At the PET-OMat-S (machine-learned potential) level, a neutral In vacancy in Cr6InSi in Pm-3 (32-atom cell, from the pure elements) shows an energy of formation of 1.46 eV. At the r2SCAN+rVV10 level, orthorhombic V6CrOsRu4 in No. 71 shows a calculated bandgap of 0.00 eV. According to r2SCAN+rVV10, S substituting for O in anti-CdI2-type Ti2O in P-3m1 (1 in 9) has an energy of substitution of 4.03 eV. According to DFT-LDA, V(S)^{0} (next to 1 Bi, 2 In and 1 Zn) in orthorhombic ZnBiInS4 in No. 74 (calculated in a cell of 28 atoms) has a calculated largest E_g near the Fermi energy of 0.887 eV and a calculated HOMO-LUMO gap of 0.887 eV. At the HISS level, the (110) face of tetragonal LaZnSi in No. 109 (4.5 Å thick film) shows a calculated bandgap of 0.00 eV. According to SevenNet-0 (machine-learned potential), monoclinic SnPb5O8 in No. 10 has a S-wave velocity of the polycrystalline material of 1.436 km s⁻¹ and a Θ_D (elastic) of 183.0 K. According to DFT (PBEsol), trigonal CsYMnBr6 in No. 149 (remark: doubtful) has a CBM effective mass of 4.46 mₑ. According to hybrid DFT (HSE06), Ga substituting for Al (13-fold site) in Mn3Al10 in P63/mmc (1 in 20) has a DOS near E_F (about ±0.4 eV) of 0.347 states/eV per atom, a spin polarization near the Fermi level of -1.97 %, a net magnetic moment of the simulation cell (spin only) of 18.72 μ_B and a max. atomic spin moment m_s of 3.530 μ_B. At the DFT (PBEsol) level, H(i)^{0} in TlSe-type KInS2 (calculated in a cell of 32 atoms) shows a calculated largest E_g near the Fermi energy of 1.951 eV and a calculated HOMO-LUMO gap of 0.000 eV. At the DFT-LDA level, Al(Sn) in rhombohedral SnZrCl6 in No. 148 (on 1 of 4 sublattice sites) (remark: doubtful) shows a net magnetic moment of the simulation cell (spin only) of 0.003 μ_B and a max. atomic spin moment m_s of 0.000 μ_B. According to DFT (PBEsol), the (001) surface of TiTaO4 in P2/c (7.5 Å film) has a work function φ of 3.87 eV. At the DFT (PBEsol) level, the (101) face of tetragonal FeCo3Ga2 in No. 123 (10.8 Å thick film) shows a net magnetic moment μ of 0.82 μ_B/atom. According to PBEsol+DMFT, the (100) surface of CrCo3 in I4/mmm (5.2 Å film) has a long-time d-shell moment in the paramagnet (maximum over sites) of 2.742 μ_B and a maximum instantaneous local moment of a d shell of 3.281 μ_B. According to r2SCAN+rVV10, V(B)^{0} (site 2 of 4) in orthorhombic FeNi5B6 in No. 38 (36-atom cell, chemical potentials of the pure elements) (remark: doubtful: it includes the strain energy of another functional's geometry) has an energy of formation of 0.35 eV. At the DFT-LDA level, Tl substituting for In in CuInTe2 in I-42d (1 in 10) (remark: doubtful: it includes the strain energy of another functional's geometry) shows an energy of substitution of 0.58 eV. According to r2SCAN+rVV10, I(S) in tetragonal BeCu2SiS4 in No. 121 (on 1 of 20 sublattice sites) has a calculated largest E_g near the Fermi energy of 0.780 eV and a calculated HOMO-LUMO gap of 0.780 eV. According to DFT (r2SCAN), the (010) surface of HfNbTi2C4 in Cm (4.7 Å film) has a DOS near E_F (about ±0.2 eV) of 0.425 states/eV per atom. According to WC, ScUCo3Ge in P63mc has a DOS near E_F (about ±0.4 eV) of 1.146 states/eV per atom. At the hybrid DFT (HSE06) level, the (11-20) face of rhombohedral LiCrSe2 in No. 166 (14.6 Å thick film) (remark: doubtful: it includes the strain energy of another functional's geometry) shows a surface energy per unit area of 0.83 J/m^2. At the r2SCAN+D3(BJ)-ATM level, Se(As) in SC16 gallium monoarsenide (on 1 of 16 sublattice sites) (remark: doubtful: it includes the strain energy of another functional's geometry) shows an energy of substitution of 0.19 eV. According to DFT (r2SCAN), rhombohedral TiCuAl5 in No. 160 has an a-axis lattice constant of 2.800 Å and a lattice parameter c of 47.77 Å. According to TASK, the (100) face of tetragonal CrRh3 in No. 139 (3.7 Å thick film) (remark: doubtful) has a calculated bandgap of 0.00 eV. At the DFT (PBEsol) level, V(Ge)^{0} (site 1 of 4) in triclinic GeSiC in No. 1 (calculated in a cell of 48 atoms) shows a DOS near E_F (about ±0.4 eV) of 0.163 states/eV per atom. At the DFT (PBEsol) level, V(As)^{0} in cubic Yb4Rh7As6 in No. 229 (calculated in a cell of 34 atoms) (remark: doubtful: the run may have ended in a false, metastable or unconverged electronic or spin state) shows a DOS near E_F (about ±0.4 eV) of 3.469 states/eV per atom and a net magnetic moment of the simulation cell (spin only) of 0.027 μ_B. At the r2SCAN+rVV10 level, Se(S) (1-fold site) in orthorhombic PbN2S2 in No. 19 (on 1 of 16 sublattice sites) shows a calculated largest E_g near the Fermi energy of 1.175 eV and a calculated HOMO-LUMO gap of 1.175 eV. At the DFT (PBEsol) level, a neutral Zr-on-Au antisite in Zr2AuAg in P4mm (32-atom cell) shows a DOS near E_F (about ±0.4 eV) of 0.680 states/eV per atom. At the hybrid DFT (HSE06) level, a neutral H interstitial in NbCrPt6 in P4/mmm (32-atom cell) shows a DOS near E_F (about ±0.4 eV) of 0.344 states/eV per atom, a spin polarization near the Fermi level of 20.46 %, a net magnetic moment of the simulation cell (spin only) of 15.38 μ_B and a max. atomic spin moment m_s of 3.587 μ_B. According to OFR2, the (100) surface of CaCuPtGe2 in I-4m2 (8.4 Å film) has a work function φ of 3.94 eV. According to DFT-LDA, a neutral Mg interstitial in Mg2Cd5ZnS8 in Cm (32-atom cell) (remark: doubtful) has a calculated largest E_g near the Fermi energy of 0.580 eV. According to PET-OMAD-S (machine-learned potential), W(Nb)^{0} in tetragonal NbW2Mo5 in No. 139 (32-atom cell, chemical potentials of the pure elements) has an energy of formation of 0.32 eV. At the PET-OMAD-S+D3(BJ) (machine-learned potential) level, orthorhombic In3AlSbP2As in No. 46 shows a polycrystalline longitudinal elastic wave velocity v_l of 4.388 km s⁻¹, a S-wave velocity of the polycrystalline material of 2.261 km s⁻¹ and a Θ_D (elastic) of 254.4 K. At the DFT (r2SCAN) level, Ge(Rh)^{0} (site 3 of 3) in orthorhombic Sr2Rh5Ge4 in No. 69 (calculated in a cell of 33 atoms) shows a DOS near E_F (about ±0.4 eV) of 0.382 states/eV per atom.